Computed values

1. RhPt₅ [Cmmm, no. 65]: PET-MAD-S 1.6 (machine-learned potential) incompressibility 219 GPa